- Hg<sub>2</sub>PaCl<sub>5</sub> (space group I4/mmm, no. 139): r2SCAN+rVV10 reflectance at a wavelength of 450 nm 15 %, reflectance at a wavelength of 550 nm 38 %, reflectance at a wavelength of 633 nm 39 %, reflectance at a wavelength of 650 nm 39 %
- Mg<sub>3</sub>Sn (space group P6<sub>3</sub>/mmc, no. 194): DFT (r2SCAN) reflectance at a wavelength of 450 nm 78 %, reflectance at a wavelength of 550 nm 76 %, reflectance at a wavelength of 633 nm 78 %, reflectance at a wavelength of 650 nm 79 %
- Nb<sub>2</sub>V<sub>3</sub>Mo<sub>6</sub> (space group C2/m, no. 12): DFT (r2SCAN) reflectance at a wavelength of 450 nm 57 %, reflectance at a wavelength of 550 nm 61 %, reflectance at a wavelength of 633 nm 61 %, reflectance at a wavelength of 650 nm 62 %
- full-Heusler Co<sub>2</sub>FeGe: DFT (r2SCAN) reflectance at a wavelength of 450 nm 43 %, reflectance at a wavelength of 550 nm 66 %, reflectance at a wavelength of 633 nm 57 %, reflectance at a wavelength of 650 nm 57 %
- CaIn<sub>4</sub>Ga<sub>2</sub> (space group P4/nbm, no. 125): DFT (r2SCAN) reflectance at a wavelength of 450 nm 72 %, reflectance at a wavelength of 550 nm 67 %, reflectance at a wavelength of 633 nm 66 %, reflectance at a wavelength of 650 nm 66 %
- Y<sub>3</sub>PdGa<sub>3</sub> (space group C2/m, no. 12): DFT (r2SCAN) reflectance at a wavelength of 450 nm 37 %, reflectance at a wavelength of 550 nm 48 %, reflectance at a wavelength of 633 nm 51 %, reflectance at a wavelength of 650 nm 53 %
- CaCoB (space group P4/nmm, no. 129): r2SCAN+rVV10 reflectance at a wavelength of 450 nm 30 %, reflectance at a wavelength of 550 nm 42 %, reflectance at a wavelength of 633 nm 42 %, reflectance at a wavelength of 650 nm 42 %
- La<sub>3</sub>SnTe<sub>2</sub> (space group Immm, no. 71): r2SCAN+rVV10 reflectance at a wavelength of 450 nm 31 %, reflectance at a wavelength of 550 nm 36 %, reflectance at a wavelength of 633 nm 35 %, reflectance at a wavelength of 650 nm 35 %
- Ru<sub>2</sub>Sn<sub>3</sub> (space group P-4c2, no. 116): DFT (r2SCAN) reflectance at a wavelength of 450 nm 47 %, reflectance at a wavelength of 550 nm 49 %, reflectance at a wavelength of 633 nm 49 %, reflectance at a wavelength of 650 nm 49 %
- Sm<sub>3</sub>Ru (space group Pnma, no. 62): DFT (r2SCAN) reflectance at a wavelength of 450 nm 58 %, reflectance at a wavelength of 550 nm 56 %, reflectance at a wavelength of 633 nm 54 %, reflectance at a wavelength of 650 nm 54 %
- Rh<sub>4</sub>Ge<sub>3</sub>P (space group Pm, no. 6): DFT (r2SCAN) reflectance at a wavelength of 450 nm 49 %, reflectance at a wavelength of 550 nm 50 %, reflectance at a wavelength of 633 nm 50 %, reflectance at a wavelength of 650 nm 50 %
- Ba2Cu2Al3 (space group C2/m): DFT (r2SCAN) reflectance at a wavelength of 450 nm 53 %, reflectance at a wavelength of 550 nm 52 %, reflectance at a wavelength of 633 nm 51 %, reflectance at a wavelength of 650 nm 51 %
- Cu2AsO4 (space group I41/amd): r2SCAN+U reflectance at a wavelength of 450 nm 14 %, reflectance at a wavelength of 550 nm 14 %, reflectance at a wavelength of 633 nm 11 %, reflectance at a wavelength of 650 nm 11 %
- Y<sub>4</sub>GeSeS<sub>2</sub> (space group P2/m, no. 10): DFT (r2SCAN) reflectance at a wavelength of 450 nm 26 %, reflectance at a wavelength of 550 nm 29 %, reflectance at a wavelength of 633 nm 27 %, reflectance at a wavelength of 650 nm 26 %
- La<sub>4</sub>Ge<sub>2</sub>C (space group Cmce, no. 64): DFT (r2SCAN) reflectance at a wavelength of 450 nm 44 %, reflectance at a wavelength of 550 nm 42 %, reflectance at a wavelength of 633 nm 42 %, reflectance at a wavelength of 650 nm 42 %
- YReB<sub>4</sub> (space group Pbam, no. 55): DFT (r2SCAN) reflectance at a wavelength of 450 nm 42 %, reflectance at a wavelength of 550 nm 44 %, reflectance at a wavelength of 633 nm 44 %, reflectance at a wavelength of 650 nm 44 %